DFT results

At the PET-MAD-S 1.6 (machine-learned potential) level, a neutral aluminum antisite on the platinum site (Al<sub>Pt</sub>) in Ba<sub>2</sub>Pt<sub>6</sub>AlP in No. 166 (30-atom cell, from the pure elements) shows a formation energy of 0.10 eV. At the r²SCAN+D3(BJ) level, a neutral Nb vacancy (4-fold site) in Nb5S2 in P-1 (28-atom cell, S-rich) shows a formation energy of 0.63 eV. At the PET-OMat-S+D3(BJ) (machine-learned potential) level, a neutral mercury antisite on the lithium site (Hg<sub>Li</sub>) in LiHg<sub>2</sub>AlSe<sub>4</sub> in No. 82 (40-atom cell, from the pure elements) shows a formation energy of 2.19 eV. At the DFT (PBEsol) level, a neutral hydrogen interstitial defect (H<sub>i</sub>) in Mg<sub>3</sub>Y<sub>2</sub>Si<sub>3</sub>N<sub>8</sub> in No. 6 (32-atom cell, from the pure elements) shows a formation energy of 0.35 eV. According to GAM, a neutral oxygen interstitial defect (O<sub>i</sub>) in La<sub>2</sub>RhNi<sub>3</sub>Si<sub>4</sub> in No. 115 (30-atom cell, from the pure elements) (remark: doubtful: it includes the strain energy of another functional's geometry) has a formation energy of -2.20 eV. According to HSE06 hybrid DFT, a neutral Ga vacancy (site 4 of 4) in Ga2AlP3 in Pm (24-atom cell, from the pure elements) (remark: doubtful: it includes the strain energy of another functional's geometry) has a formation energy of 5.17 eV. According to HSE06 hybrid DFT, a neutral vacancy on the fluorine sublattice (V<sub>F</sub>) in CsNaPbF<sub>6</sub> in No. 149 (27-atom cell, from the pure elements) has a formation energy of 3.21 eV. According to DFT (PBEsol), the neutral indium self-interstitial (In<sub>i</sub>) in InAl<sub>3</sub>As<sub>3</sub>Sb in No. 160 (32-atom cell, from the pure elements) has a formation energy of 2.50 eV.